Simulation summary

intermetallic HfSn2 (#180), (0001) slab, t_film = 10.1 Å by PBEsol (remark: doubtful) → electronic DOS in a window of about ±0.2 eV centered on the Fermi energy 0.572 states/eV per atom